Crystal  Case  Theory  Remark  Result
bare (110) facet of GaSb  etch step (*F)(*SbH)GaF2 → the surface without it + GaF3(g) (GaF3 leaving; once the site has reacted with 3 HF), 1.58 nm² cell  RPBE//r²SCAN+rVV10  not checked against measurements  net reaction energy after product desorption 0.86 eV
splitting of chemisorbed SiFI₂ into adsorbed SiFI and an iodine adatom on Si-terminated Mo₅Si₃(110)  -  rev-vdW-DF2  not checked against measurements  reaction energy with each species adsorbed separately -0.94 eV
CH₂NH* dissociation into CH₂N* + H* on ScSi(010) (Sc/Si termination, c < a < b setting)  -  r²SCAN+rVV10//rev-vdW-DF2  not checked against measurements  reaction energy with each species adsorbed separately -0.15 eV
a-SiO₂ slab with a surface OH concentration of 4.1 per nm²  reaction O-H* + O-La(OH)2* → (O)2La(OH)* + H2O (condensation; following O-H* + LaCp3 → O-La(C5H5)2* + CpH and then O-La(C5H5)2* + H2O → O-La(C5H5)(OH)* + CpH and then O-La(C5H5)(OH)* + H2O → O-La(OH)2* + CpH; the grafted La is bonded to two O and three OH of the surface), 1.45 nm² cell  RPBE//r²SCAN+rVV10  not checked against measurements; one patch of a glass that a learned potential made; other bonds change too; the initial surface has a lower form  ΔE_rxn (to separated products) 0.32 eV; ΔE_rxn to the adsorbed products, prior to product desorption -0.28 eV
dissociation of adsorbed cyclo[C(CH₂CH₃)(SiI)CHCHCHCH] into adsorbed EtCp and adsorbed SiI on Ni/Si-terminated NiSi(010), with axes b < a < c  -  optB88-vdW//rev-vdW-DF2  not checked against measurements  reaction energy with each species adsorbed separately -0.39 eV
the reaction Al(N(CH3)3)* → Al* + N(CH3)3* on Al/Cu-terminated θ-CuAl2(101)  -  optB88-vdW//rev-vdW-DF2  this method puts whole depositions too far uphill  reaction energy with each species adsorbed separately 0.10 eV
the reaction SiH2I2* → SiH2I* + I* on Si-terminated NbSi2(10-12) precovered with 7.8 CH3 per nm²  1.53 nm² cell  r²SCAN+rVV10//rev-vdW-DF2  not checked against measurements; the surface itself rearranges; an adsorbed state may be short-lived; it may split as it lands; may include a further rebuilding of the surface  reaction energy with each species adsorbed separately -0.76 eV
the reaction Si2H6* → SiH3SiH2* + H* on Si-terminated CoSi2(111) precovered with 0.7 iPr-dad per nm²  1.49 nm² cell, iPr-dad: 1,4-diisopropyl-1,4-diazabutadiene  r²SCAN+rVV10//rev-vdW-DF2  not checked against measurements  reaction energy with each species adsorbed separately -1.39 eV
otherwise hydrogen-covered silicon (110) surface  reaction BCl3(g) → BCl2* + Cl* (dissociative adsorption) at two top atoms that face each other across a trough (bare Si and bare Si), 1.25 nm² cell  HSE06-D3(BJ)//r²SCAN+rVV10  not checked against measurements  E_rxn (product vs. separated reactants) -2.46 eV
reaction Al(Me-amd)I2* → AlI2* + Me-amd* on Al/Cu-terminated η2-CuAl(001) (axes b < c < a)  Me-amd: N,N'-dimethylacetamidinate  rev-vdW-DF2  this method puts whole depositions too far uphill  reaction energy with each species adsorbed separately 0.27 eV
elementary step SiHCl₃* → SiHCl₂* + Cl* on tetragonal MoSi₂(112) (Si termination) with N(CH₃)₂ pre-adsorbed at 4.0 per nm²  1.24 nm² cell  rev-vdW-DF2  not checked against measurements  reaction energy with each species adsorbed separately -0.42 eV
reaction Al(iPr-amd)(C2H5)2* → Al(iPr-amd)(C2H5)* + C2H5* on Al-terminated Ni2Al3(10-11)  iPr-amd: N,N'-diisopropylacetamidinate  rev-vdW-DF2  this method puts whole depositions too far uphill  reaction energy with each species adsorbed separately -1.00 eV